{"compound": "B diffusion along the Σ5 (210)[001] symmetric tilt grain boundary in bcc Mo", "method": "DFT (PBEsol)", "remark": "the same calculation in r2SCAN missed its lab check", "energy of substitutional B above the most favourable B configuration there [eV]": 0.00}